Computed values

Ag2ZnSnTe4 [I-4] was studied in DFT (r2SCAN), where its net moment equals 0.00 μB per atom. ScBC [Cmcm] was studied in DFT (r2SCAN), where its net moment equals 0.00 μB per atom. Within r²SCAN+U, SrNi2(AsO4)2 [R-3] is found to have a net moment of 0.00 μB per atom. orthorhombic Pr2Rh2Cu [#64] was studied in DFT (r2SCAN) (remark: 4f moments left out), where its net moment equals 0.00 μB per atom. La5CoPb3 [P63/mcm] was studied in DFT (r2SCAN), where its net moment equals 0.00 μB per atom. Within hybrid DFT (HSE06), rhombohedral Bi8Te3 [#166] is found to have a net moment of 0.00 μB per atom. trigonal ZrSeS [#156] was studied in r²SCAN+D4, where its net moment equals 0.00 μB per atom. Within DFT (r2SCAN), tetragonal VAl [#123] is found to have a net moment of 0.00 μB per atom. orthorhombic Dy2TeSe2 [#71] was studied in r²SCAN+rVV10 (remark: 4f moments left out), where its net moment equals 0.00 μB per atom. Within r²SCAN+rVV10, monoclinic Sb2AsS2 [#12] is found to have a net moment of 0.00 μB per atom. rhombohedral In6WO12 [#148] was studied in r²SCANh, where its net moment equals 0.00 μB per atom. Ag2GaBS4 [I-4] was studied in r²SCAN+rVV10, where its net moment equals 0.00 μB per atom. Within DFT (r2SCAN), monoclinic CoGa [#4] (remark: the magnetic order is undecided) is found to have a net moment of 0.00 μB per atom. tetragonal Rh2UO6 [#136] was studied in DFT (r2SCAN), where its net moment equals 0.00 μB per atom. Within DFT (r2SCAN), tetragonal LaPdZnSi2 [#119] is found to have a net moment of 0.00 μB per atom. MgNi4O6 [Cmcm] was studied in DFT (r2SCAN), where its net moment equals 0.00 μB per atom. orthorhombic V6Cr5Ru [#71] was studied in DFT (r2SCAN), where its net moment equals 0.21 μB per atom. orthorhombic GaAl2N3 [#36] was studied in r²SCAN+rVV10, where its net moment equals 0.00 μB per atom. Ta2Ru6B [Fm-3m] was studied in DFT (r2SCAN), where its net moment equals 0.00 μB per atom. Within optB86b-vdW, orthorhombic LuPdGa2 [#63] is found to have a net moment of 0.00 μB per atom. tetragonal ThOTe [#129] was studied in HSE06+D3, where its net moment equals 0.00 μB per atom. Zn2SiO4-III [#62] was studied in DFT (r2SCAN), where its net moment equals 0.00 μB per atom. monoclinic SrGa2O4 [#11] was studied in DFT (r2SCAN), where its net moment equals 0.00 μB per atom. Hf5Pb2 [Cmcm] was studied in r²SCAN+rVV10, where its net moment equals 0.00 μB per atom. hexagonal RbAuTe [#194] was studied in r²SCAN+rVV10, where its net moment equals 0.00 μB per atom. Within HSE06+D3, RhTe6Br3 [R-3c] is found to have a net moment of 0.00 μB per atom. orthorhombic DyAgSe2 [#19] was studied in r²SCANh (remark: 4f moments left out), where its net moment equals 0.00 μB per atom. Within DFT (r2SCAN), tetragonal BaRuGe [#129] is found to have a net moment of 0.00 μB per atom. Within HSEsol, tetragonal MgGeP2 [#122] is found to have a net moment of 0.00 μB per atom. trigonal MgZn4O5 [#156] was studied in hybrid DFT (HSE06), where its net moment equals 0.00 μB per atom. Within DFT (r2SCAN), orthorhombic LiBa3Zr5Nb3O21 [#36] is found to have a net moment of 0.00 μB per atom. Within DFT-PBEsol, tetragonal Tc2Al [#139] is found to have a net moment of 0.00 μB per atom.